First-principles data

* NiSi₂ in Fm3̄m, no. 225, Co on Ni's site near Ni on Si's site: r2SCAN meta-GGA (remark: not checked against measurements; the real crystal may never be dilute in its defects; probably only metastable against splitting into two defects) formation-energy difference from Co_Si -1.00 eV